Calculated properties

Calculations on cyclo[C(CCH)CCHCHCH]* + O* → cyclo[C(CCH)CCCHCH]* + OH* on Ir(211) with RPBE//rev-vdW-DF2 (remark: not checked against measurements) yield a reaction energy relative to isolated adsorbed species, without coadsorbate interactions of 0.24 eV.

With RPBE//rev-vdW-DF2, we obtain for RuF_ads + H_ads -> Ru_ads + HF_ads on RuAl(100) (Al-terminated) (remark: this method puts whole depositions too far uphill) a reaction energy relative to isolated adsorbed species, without coadsorbate interactions of 1.15 eV.

Calculations on the reaction CH3CH(CH2)NCHCNC(CH2)CH2* + O* → CH3CH(CH)NCHCNC(CH2)CH2* + OH* on Ni(111) with rev-vdW-DF2 (remark: not checked against measurements) yield a reaction energy relative to isolated adsorbed species, without coadsorbate interactions of 0.05 eV.

With rev-vdW-DF2, we obtain for the reaction Sc(C2H4)Cp2* → ScCp2* + C2H4* on Al/Sc-terminated Al3Sc(111) (remark: this method puts whole depositions too far uphill) a reaction energy relative to isolated adsorbed species, without coadsorbate interactions of -0.43 eV.